Crystal & Space group & Case & Functional & Remark & E$_{form}$ [eV] \\
\hline
AlGa$_{2}$Sb$_{3}$ & P3m1, no. 156 & neutral $\mathrm{Ga_{i}}$ defect, 24-atom cell, μ$_{i}$ = μ$_{i}$(pure element) & revPBE & doubtful: it includes the strain energy of another functional's geometry & 1.64 \\
HfTiO4 & Pc & neutral O vacancy (next to 2 Hf and 2 Ti), 24-atom cell, from the pure elements & AM05 & doubtful: it includes the strain energy of another functional's geometry & 5.74 \\